First-principles data

r2SCAN meta-GGA run on Ca5Pb3 in P63/mcm, (10-11) surface, 5.2 Å film finished: mean nearest-neighbor separation = 3.159 Å, slab thickness between the outermost nuclei = 4.458 Å, shortest nearest-neighbor distance = 3.102 Å
r2SCAN meta-GGA run on tetragonal Au₂AgAl in P4/mmm, #123, (110) slab, 4.4 Å thick layer finished: mean nearest-neighbor separation = 2.706 Å, slab thickness between the outermost nuclei = 2.322 Å, shortest nearest-neighbor distance = 2.651 Å